Crystal	Case	Functional	Remark	q_Bader(attacked Ge) [e]	net Bader charge on the departing Se [e]	Bader charge on the F atom of the molecule [e]	AIM charge on the hydrogen atom being transferred [e]
a-GeSe2	reaction Ge-Se + HF → Ge-F + H-Se of one molecule with one Ge-Se bond, TS structure for a 2.41 Å scissile bond chosen as representative, where the attacked germanium has 4 Se ligands and the leaving selenium binds 2 Ge at 103° to the bond	r²SCAN+rVV10	a learned potential made the glass; a higher saddle may lie on the way	1.27	-0.14	-0.76	-0.03